Formula & Space group & System & Theory & Remark & Result \\
\hline
substitutional Cl at the S site in a freestanding 2H-WS2 monolayer under a tensile biaxial strain of 2% & - & - & HSE06 & such sites, shapes and spins missed their lab check & net spin moment (charge +1) 0.0 μB; distance from the Cl atom to its nearest neighbour, W (charge +1) 2.48 Å; Bader charge of the Cl atom (charge +1) -0.54 e; net spin moment (charge 0) 1 μB; distance from the Cl atom to its nearest neighbour, W (charge 0) 2.49 Å; Bader charge of the Cl atom (charge 0) -0.56 e \\
TaAs & No. 109 & free-standing 0.69 nm thick (100) film, conduction along [001] at 300 K, 4 atomic planes thick & r²SCAN & not checked against measurements; very sensitive to the Fermi level & ballistic conductance per width 0.585 G₀/nm; ballistic conductance per cross-sectional area 0.0658 ×10¹⁵ S/m²; ratio to the bulk's ballistic conductance per area 3.56; ratio to the bulk's conductivity (at the same constant relaxation time) 1.99 \\
CH3NHCHCH2 adsorbed on the Ru(0001) surface & - & - & detailed balance with unit sticking on rev-vdW-DF2 & this method missed its lab check on binding energies & log10 of the desorption rate constant in s⁻¹ (200 °C) -3.5; log10 of the desorption rate constant in s⁻¹ (300 °C) 0.3; log10 of the desorption rate constant in s⁻¹ (400 °C) 3.0 \\
an isolated pair of neutral Si and Ir atoms & - & lowest electronic state found, classical scattering by the repulsive part of the potential, Si striking Ir at rest, by laboratory energy & scalar-relativistic r²SCAN & not checked against measurements & nuclear stopping cross section (at 115 eV) 98.3 eV Å²; nuclear stopping cross section (at 344 eV) 187 eV Å²; nuclear stopping cross section (at 1146 eV) 329 eV Å²; nuclear stopping cross section (at 3438 eV) 502 eV Å² \\
amorphous In-Zn-O with In:Zn = 5:1 & - & In atom (bonded to 5 O at 2.06 to 2.22 Å), defect-free, melt-quenched sample 2 & LAK on r²SCAN geometries & such values missed their lab check, which had only other elements; a learned potential made the glass & quadrupole coupling C_Q of ¹¹⁵In 121 MHz \\
vacancy-compensated Ca-doped Hf0.5Zr0.5O2 in the antipolar Pbca structure, 3.12% Ca on cation sites, 1.56% V_O on O sites & - & epitaxially strained to the (001) plane of the polar phase at +3% biaxial strain, in its own lowest-energy orientation, single Zr16Hf15CaO63 SQS & LDA & not checked against measurements & energy relative to the polar Pca21 film -36.3 meV per formula unit \\
In-Ga-Zn oxide (amorphous, 1:1:2 metal atomic ratio) & - & interstitial H (charge 0; as H on metal; nearest metals Zn at 1.6 Å, Zn at 2.1 Å, Zn at 2.8 Å, Zn at 3.2 Å and In at 3.3 Å) & HSE06 on r²SCAN geometries & not checked against measurements; a learned potential made the glass; the structure isn't a minimum in HSE06; this form is never the stable one in HSE06 & standard deviation of the whole ESR pattern from In, Ga and H hyperfine splittings 16.1 mT; standard deviation of the whole ESR pattern from In, Ga and H hyperfine splittings (without the nucleus that adds most) 4.6 mT; participation ratio of the spin (as a share of a cell of about 160 atoms) 0.036 \\
β-Si3N4 & No. 176 & carbon interstitial (C_i), charge -1, Cs symmetry, atom: the defect's C, with 1 N and 3 Si as neighbours & r²SCAN & - & on-site force constant (stiffest axis, with all other atoms held) 35.9 eV/Å²; on-site force constant (middle axis, with all other atoms held) 29.7 eV/Å²; on-site force constant (softest axis, with all other atoms held) 21.6 eV/Å² \\
appearance of I⁺ from gaseous FeI2(CO) under electron impact (co-products: FeI(CO) + 2 e⁻) & - & - & r²SCAN-D4//ωB97X-D3(BJ) & not checked against measurements; includes a large, rough spin-orbit shift & thermochemical threshold energy at 0 K 12.48 eV \\
methylated a-SiO2 representing SiOCH, with surface densities of 2.8 nm⁻² for Si-CH3 and 1.4 nm⁻² for OH & - & reaction [C2H3O2]* + RuCpEt(CO)2 → [C2H3O2]Ru(C5H5)Et(CO)* + CO (RuCpEt(CO)2 = dicarbonyl(cyclopentadienyl)(ethyl)ruthenium) at a full inhibitor layer of acetic acid (bound by AcOH + OH* → C2H3O2* + H2O; 0.7 per nm²), 1.45 nm² surface unit cell & r²SCAN+rVV10 & an unconfirmed saddle; one patch of a glass that a learned potential made; the slab may have a lower form & reacting Ru-O distance at the transition state 2.55 Å; reacting Ru-C distance at the transition state 2.51 Å \\
the reaction CH3CNCH3* → CH3NCCH2* + H* on Sc/Si-terminated ScSi(010) (axes c < a < b) & - & - & harmonic transition-state theory on r²SCAN+rVV10//rev-vdW-DF2 & the same calculation in rev-vdW-DF2 missed its lab check on barriers & log10 of the backward rate constant in s⁻¹ (300 °C, per site at unit coverages) 3.1 \\
clean W(110) surface & - & reaction [S]* + HfCp2Cl2 → Cl* + [S]Hf(C5H5)2Cl* (HfCp2Cl2 = dichlorobis(cyclopentadienyl)hafnium) at a full inhibitor layer of butanethiol (bound by BuSH → C4H9* + S* + ½ H2; 2.7 per nm²), 1.48 nm² surface unit cell & rev-vdW-DF2//r²SCAN+rVV10 & not checked against measurements; from a constrained structure, not a true saddle & transition-state energy (relative to the separated reactants) 0.45 eV; activation barrier (from the adsorbed state) 1.24 eV \\